First-principles data

r2SCAN+rVV10 predicts that ScZrRh2SbTe(100) surface (No. 115) (remark: may be polar) has a surface energy of 1.70 J/m2. DFT (r2SCAN) predicts that the (116) surface of LaBiO2Se (I41/amd) has a surface energy of 0.59 J/m2. r2SCAN+rVV10 gives a (51-2) slab of silver magnesium gallium telluride (AgMgGaTe3) (No. 8) a surface energy of 0.41 J/m2. DFT (r2SCAN) gives a (2-1-12) slab of strontium bismuth oxide (SrBi2O6) (No. 162) a surface energy of 0.83 J/m2.